Within DFT-r2SCAN, an O3 Ta1 V1(10-17) slab (R3c, no. 161) is found to have a surface energy of 1.46 J/m². Within DFT-r2SCAN, TiMnAl (P3m1) is found to have a mean energy of a set of vacancies of 1.03 eV. Within r2SCAN+rVV10, the (100) surface of RhPdAuIn2 (P2/m) is found to have a work function of 4.65 eV. an ordered TaGe1.5Si0.5(11-22) slab (P3_112, no. 151) was studied in DFT-r2SCAN, where its surface energy equals 1.58 J/m².